When CaLaSi2 (space group No. 26) is calculated with DFT-r2SCAN, the states at the Fermi level is 0.58 per eV per atom.